Computed values

Compound  Space group  Theory  Remark  Net moment [μB per atom]
Ba5OS4  I4, tetragonal  r²SCAN+rVV10  -  0.00
Pr3GaO6  Cmc21, orthorhombic  DFT (r2SCAN)  4f moments left out  0.00
CaZn10Al2  Fmmm  DFT (r2SCAN)  -  0.00
1T-TiTe2  -  r²SCAN+rVV10  -  0.00